DFT results

Within r2SCAN+rVV10, Si19.5Al8.3La6.5B1.8O63.9 glass (remark: a learned potential made the glass) is found to have an isochoric specific heat capacity from harmonic phonons at 500 K of 0.746 J/(g K) and an isochoric specific heat capacity from harmonic phonons at 600 K of 0.789 J/(g K).

Within r2SCAN+rVV10, glassy SiH (atomic ratio Si:H = 52:48, mass density 2.115 g cm⁻³) (remark: a learned potential made the glass) is found to have an isochoric specific heat capacity from harmonic phonons at 100 K of 0.336 J/(g K), an isochoric specific heat capacity from harmonic phonons at 150 K of 0.522 J/(g K), an isochoric specific heat capacity from harmonic phonons at 200 K of 0.690 J/(g K), an isochoric specific heat capacity from harmonic phonons at 250 K of 0.829 J/(g K), an isochoric specific heat capacity from harmonic phonons at room temperature of 0.940 J/(g K) and an isochoric specific heat capacity from harmonic phonons at 400 K of 1.10 J/(g K).

Within r2SCAN+rVV10, amorphous Zn39In31Zr30 oxide (remark: a learned potential made the glass; this method failed its lab check; its conductivities tend to be low) is found to have an AF thermal conductivity at 600 K of 0.984 W m⁻¹ K⁻¹.

Within r2SCAN+rVV10, amorphous Ge33Sb20Se47 (remark: a learned potential made the glass) is found to have an isochoric specific heat capacity from harmonic phonons at 100 K of 0.213 J/(g K), an isochoric specific heat capacity from harmonic phonons at 150 K of 0.249 J/(g K), an isochoric specific heat capacity from harmonic phonons at 200 K of 0.266 J/(g K), an isochoric specific heat capacity from harmonic phonons at 250 K of 0.275 J/(g K), an isochoric specific heat capacity from harmonic phonons at room temperature of 0.280 J/(g K) and an isochoric specific heat capacity from harmonic phonons at 400 K of 0.285 J/(g K).

glassy lanthanum aluminum oxynitride (La<sub>0.56</sub>Al<sub>0.44</sub>O<sub>0.913</sub>N<sub>0.391</sub>) was studied in r2SCAN with HSE06's shift (remark: a learned potential made the glass), where its calculated band gap energy by the Tauc method equals 3.588 eV and its index of refraction at 633 nm equals 2.134.

Within r2SCAN with HSE06's shift, glassy Se<sub>0.92</sub>P<sub>0.08</sub> (remark: a learned potential made the glass) is found to have an index of refraction at 1550 nm of 2.651.

glassy indium tin zinc oxide (Sn/(In+Sn+Zn) = 0.3, Zn/(In+Sn+Zn) = 0.16) was studied in r2SCAN+rVV10 (remark: a learned potential made the glass; this method failed its lab check; its conductivities tend to be low), where its AF thermal conductivity at 600 K equals 0.903 W m⁻¹ K⁻¹.

Within r2SCAN+rVV10, glassy Ta<sub>0.5</sub>Nb<sub>0.35</sub>La<sub>0.15</sub>O<sub>2.35</sub> (remark: a learned potential made the glass) is found to have a density of 6.29 g cm⁻³.